Simulation summary

crystal & space group & case & method & remark & result \\
\hline
durangite (AlNaAsO$_4$F) & - & (0 1 0)-oriented surface, 8.5 Å film & HSE06 hybrid DFT & - & VBM depth below vacuum 5.2 eV \\
Y$_8$P$_3$Se$_4$S & No. 166 & neutral $\mathrm{P_{i}}$ defect, 32-atom cell & vdW-DF-C09 & - & DOS within ~0.4 eV of E$_F$ 0.269 states/eV per atom \\
Hf2PtNiSi2 & R3m & - & r2SCAN meta-GGA & doubtful & electron effective mass m* 1.11 m₀ \\
AuAsS$_4$ & No. 2 & neutral $\mathrm{Au_{S}}$ defect (site 3 of 4), 36-atom cell & HSE06+D3(BJ) & doubtful & computed max. energy gap near E$_F$ 0.843 eV \\
La2ZnCdSi2 & C2 & - & PET-MAD-S 1.6 (machine-learned potential) & - & average volume per atom 24 Å3/atom \\
MnCuCs$_2$Cl$_6$ & No. 139 & - & PBEsol+DMFT & doubtful: differences from other cells or methods may come from unequal k-meshes, smearings or other settings & max. long-lived d moment (PM state) 4.147 μB; largest instantaneous d-shell magnetic moment 4.221 μB \\
Al$_6$Ga$_2$Fe & No. 189 & - & DFT (PBEsol) & - & single-crystal elastic constant C13 60.77 GPa; single-crystal elastic constant C33 115.8 GPa; single-crystal elastic constant C44 44.79 GPa; largest local magnetic moment (spin contribution) 0.442 μB; VRH Poisson's ratio 0.277; v$_L$ (polycrystal) 6.012 km s⁻¹ \\
Mn5Fe & - & (010) film, about 11 Å thick, with Cr for the outermost Mn & DFT-LDA & doubtful & DOS within ~0.2 eV of E$_F$ 1.400 states/eV per atom; degree of spin polarisation around E$_F$ -3.20 %; largest local magnetic moment (spin contribution) 1.301 μB \\
Ti5WZn2 & I4/mmm & (100) surface, 6.8 Å film & HISS & doubtful: it includes the strain energy of another functional's geometry & surface energy σ 2.3 J/m^2 \\
Y$_5$Ge$_3$ & No. 69 & - & r2SCAN meta-GGA & - & lattice constant a 11.00 Å; lattice parameter b 11.00 Å; unit cell dimension c 13.32 Å \\
PdPt$_3$Zr$_2$Si$_4$ & No. 115 & neutral $\mathrm{v_{Si}}$ defect (site 2 of 3), 40-atom cell & DFT (PBEsol) & - & DOS within ~0.4 eV of E$_F$ 0.472 states/eV per atom \\
A15 IrV$_3$ & No. 223 & $\mathrm{Zr_{V}}$ defect, 1 in 24 & DFT (PBEsol) & - & energy of substitution 0.8 eV \\
Rb2PdSSe & Cm & - & MACE-MPA-0+D3(BJ) (machine-learned potential) & - & average volume per atom 27 Å3/atom \\
NbTaC$_2$ & No. 141 & (0 0 1)-oriented surface, 11.1 Å film & HSE06 hybrid DFT & - & DOS within ~0.2 eV of E$_F$ 0.280 states/eV per atom \\
PbSn$_3$Ru$_2$ & No. 42 & - & r2SCAN+rVV10 & - & average volume per atom 20 Å3/atom \\
InZnScMg & No. 216 & (1 1 0)-oriented surface, 21.6 Å film & HISS & - & computed band gap E$_g$ 0.0 eV \\
Sr2B2S5 & P1 & - & HSE06 hybrid DFT & - & computed max. energy gap near E$_F$ 3.726 eV; computed E$_{gap}$ (HOMO-LUMO) 3.726 eV \\
ZnCuRh$_2$Sc$_4$ & No. 166 & (10$\bar{1}$0)-oriented surface, 5.3 Å film & r2SCAN+rVV10 & - & electron work function 3.5 eV \\
Cu$_2$NiPt & No. 123 & neutral $\mathrm{v_{Pt}}$ defect, 32-atom cell & r2SCAN meta-GGA & - & DOS within ~0.4 eV of E$_F$ 0.966 states/eV per atom; degree of spin polarisation around E$_F$ -2.04 %; net magnetic moment of the simulation cell (spin only) 1.439 μB; largest local magnetic moment (spin contribution) 0.658 μB \\
wolframite-type TaScO$_4$ & No. 13 & $\mathrm{Ag_{Sc}}$ defect, 1 in 4 & optB86b-vdW & - & net magnetic moment of the simulation cell (spin only) 1.991 μB; largest local magnetic moment (spin contribution) 0.727 μB \\
Sr4CaO5 & I4/m & (001) surface, 5.1 Å film & DFT-LDA & - & computed band gap E$_g$ 2.3 eV \\
Ba2Cu3O5 & Cmmm & (100) surface, 5.9 Å film & DFT (PBEsol) & - & electron work function 3.7 eV \\
In$_6$Mg$_5$Sr & - & (010) thin film, about 7 Å thick ({110} on the underlying tetragonal axes), with Al for the outermost In & HSE06 hybrid DFT & - & electron work function 3.8 eV \\
AuIn3 & Pmmn & - & PET-OMat-S (machine-learned potential) & doubtful: it relaxed to a cell whose proportions differ from the given one's by over 8% & K$_0$ 38 GPa \\